Computed values

compound & system & theory & remark & result \\
\hline
gas-phase reaction MoF$_6$ + HCl → MoClF$_5$ + HF & - & PW6B95-D3(BJ)//ωB97X-D3(BJ) & the same calculation in ωB97M-V missed its lab check on activation energies; part of the path wasn't followed, so the barrier may be higher & activation enthalpy at 298 K relative to the separated reactants on the singlet surface 86.9 kJ mol⁻¹ \\
clean Si0.25Ge0.75(001)-2×1 & band of the bend of SiH bonded to two Cl and Si (the lower in wavenumber of 2 such; one mode per cell) at the reacting site after the step SiH2Cl2(g) → SiHCl2* + H* (at the two atoms of one dimer (bare Si and bare Si)), cell area 2.5 nm² & DFT-PBEsol & not checked against measurements; the product may have lower forms; rough, from few k-points & integrated IR absorption intensity per cell, summed over both in-plane polarisations 73 km/mol \\
H-covered 4H-SiC(0001) with bilayer steps, apart from the reacting sites & reaction F* + H* → HF(g) (recombinative desorption) at two neighbouring atoms of a step's edge (C-F and C-H), 2.62 nm² surface cell & HSE06-D3(BJ)//r2SCAN+rVV10 & r2SCAN+rVV10 missed its lab check on barriers; a higher saddle may lie on the way; a spin crossing wasn't calculated; other bonds change too; the surface rearranged as it relaxed & E$_{act}$ 3.58 eV \\
Cu_2 cluster on OH/H-terminated Si(100)-(2×1) (one OH and one H per dimer, all OH on the same side of the dimer row) & lowest-energy isomer identified, without surface reaction & HSE06+D3(BJ)//r2SCAN+rVV10 & the same calculation in r2SCAN+rVV10 missed its lab check; an atom lies within the surface & cluster binding energy per atom with respect to atoms in vacuum (> 0 if bound) 2.13 eV \\
a single Au adatom at an A step (with a square microfacet) of Au(111) & - & r2SCAN+rVV10 & - & distance to the closest Au atom at the foot of the step 2.71 Å; Bader charge at the foot of the step -0.05 e; Hirshfeld spin moment, absolute value, at the step's foot 0.00 μB \\
dried amorphous SiO$_2$ surface with strained, exposed Si and a free OH density of 1.4 nm⁻² & surface O atom (bonded to Si, and to Si of the adsorbate; 0.9 Å below the adsorbate-free surface's top heavy atom) beside reacted SiH3(NiPr2) (split into C6H16NSi (on O) and H (on Si)), 0.69 nm⁻² coverage & r2SCAN on r2SCAN+rVV10 geometries & one small patch, and a learned potential made the glass; the surface is metastable, as it has a lower form; other products may be lower & Q$_{Bader}$ of O (ground state) -1.63 e; final-state Bader charge of O, including the core-hole charge -0.92 e \\
gaseous TaO(NH2)2 & name: diamidooxotantalum & binary-encounter-Bethe (BEB) theory on Hartree-Fock orbitals with an ωB97M-V threshold & not checked against measurements; Hartree-Fock's electronic state may differ from DFT's & total electron impact ionisation cross-section at 8 eV 0.0545 Å²; total electron impact ionisation cross-section at 10 eV 0.330 Å²; total electron impact ionisation cross-section at 12 eV 0.667 Å²; total electron impact ionisation cross-section at 15 eV 1.87 Å²; total electron impact ionisation cross-section at 20 eV 4.12 Å²; total electron impact ionisation cross-section at 30 eV 7.33 Å² \\
I atom transfer from adsorbed SiCl$_2$I to the Si-terminated C54-TiSi$_2$(111) surface, leaving SiCl$_2$* & - & rev-vdW-DF2 & this method missed its lab check & E$_a$ from the adsorbed reactant 0.08 eV \\